We ran r2SCAN+rVV10 on an MFM capacitor at V = 0 (film: Pca21 Hf0.5Zr0.5O2 (001), both electrodes: Nb (110)) (8 cation planes thick, ordered alloy, bcc Nb strained to fit the film, abrupt single-domain model, polarization counted from cubic fluorite, polarized from bottom to top, with one O moved from the film's outermost layer into the electrode at the bottom interface, one per 79 Å², neutral cell) (remark: not checked against measurements) and found that its relaxed vacancy–Zr nearest-neighbor distance is 1.95 Å, its relaxed vacancy–O nearest-neighbor distance is 2.55 Å, its relaxed vacancy–Nb nearest-neighbor distance is 2.04 Å and its shortest O–Nb separation of the relocated O after relaxation is 2.10 Å.